* zirconium oxide Zr3O2 [#167], (10-11) facet, film thickness 13.8 Å: MS-PBEl (remark: doubtful: it includes the strain energy of another functional's geometry) surface energy σ 1.6 J/m2
* nickel hydride Ni2H [#164], (10-11) facet, film thickness 9.6 Å: r2SCAN+rVV10 WF 4.9 eV
* SrRhBi [P21/m]: PBEsol volume 29 Å^3/atom
* Pt-Al compound Pt8Al, (100)-oriented film, approx. thickness: 8 Å, orientation: {110} (parent cubic basis), substitution: Pd for outermost Pt: HSE06 WF 4.8 eV
* Cd2Si2P3As [#5]: GLLB-SC hole effective mass mh* harmonically averaged over directions 0.282 m0
* gold tin antimonide AuSn3Sb [#1], neutral O_i, supercell of 30 atoms: PBEsol average DOS within approximately ±0.4 eV of the Fermi level 0.433 states/eV per atom
* (100) Zr2N2O surface [#139], film thickness 8.0 Å: HLE16 valence band maximum below the vacuum level 5.8 eV
* Ga8N7P [Cm], neutral N vacancy (site 2 of 5), 32-atom cell: HSE06 calculated width of the largest electronic gap close to EF 0.912 eV, calculated energy gap between occupied and unoccupied states 0.000 eV
* V-Rh-Ga compound VRh6Ga [#123], Ag_Rh (next to 8 Rh and 4 V), on 1 of 24 sublattice sites: SevenNet-l3i5 (machine-learned potential) substitution energy E_sub 1.0 eV
* Ni-In-Sn compound Ni15In4Sn [#123]: PBEsol bulk modulus B 181 GPa
* Ti-Ag-Zn compound TiAg3Zn12 [#123]: r2SCAN cell length a 4.020 Å, c 14.65 Å
* cobalt silicide CoSi4 [#152], As_Si (site 2 of 3), on 1 of 24 sublattice sites: LDA average DOS within approximately ±0.4 eV of the Fermi level 0.228 states/eV per atom